Formula, Space group, Functional, Bulk modulus [GPa]
Zr2Rh6B, Fm-3m, DFT-r2SCAN, 237